r2SCAN+rVV10 run on O-deficient, C-doped monoclinic Hf0.5Zr0.5O2 (P21/c), 3.12% of anion sites holding C and 3.12% of O sites empty for charge neutrality, zero pressure, one Hf16Zr16C2O60 SQS (remark: not checked against measurements) finished: polycrystalline bulk modulus in the Hill approximation = 195 GPa, Hill-averaged shear modulus = 95 GPa
hybrid DFT (HSE06) run on polar orthorhombic (Pca21) HfO2 with Ca on 6.25% of the cation sites and Nb on 12.5% of the cation sites, stress-free, one quasi-random Hf26Nb4Ca2O64 cell (remark: not checked against measurements) finished: polycrystalline bulk modulus in the Hill approximation = 194 GPa, Hill-averaged shear modulus = 103 GPa
hybrid DFT (HSE06) run on cation-codoped polar orthorhombic HfO2 containing Ca (3.12% of cation sites) and Ta (6.25% of cation sites), zero pressure, one Hf29Ta2CaO64 SQS (remark: not checked against measurements) finished: polycrystalline bulk modulus in the Hill approximation = 213 GPa, Hill-averaged shear modulus = 115 GPa
hybrid DFT (HSE06) run on cation-codoped polar orthorhombic HfO2 containing Al (6.25% of cation sites) and Mo (3.12% of cation sites), zero pressure, one Hf29Al2MoO64 SQS (remark: not checked against measurements; uncertain, as one strain is very soft) finished: polycrystalline bulk modulus in the Hill approximation = 170 GPa, Hill-averaged shear modulus = 91 GPa